First-principles data

LDA gives Ge2TiZr2 in P4/mbm (remark: doubtful: it includes the strain energy of another functional's geometry) a formation energy of -0.84 eV/atom.
r²SCAN predicts that the (100) surface of Ni2Cu13 in P-1 (8.1 Å film) has a vacuum work function of 4.59 eV.
PBEsol gives Mn on the Cu site (site 1 of 4) in Cu8InMg3 in Cm (1 of 24 replaced) an average DOS within approximately ±0.4 eV of the Fermi level of 0.412 states/eV per atom, a degree of spin polarisation around E_F of -2.98 % and a maximum spin magnetic moment on a single atom of 3.295 Bohr magnetons.
r²SCAN gives the (10-10) AgIn3La3Rh2 surface in P-62m (19.6 Å thick) an average DOS within approximately ±0.2 eV of the Fermi level of 0.633 states/eV per atom.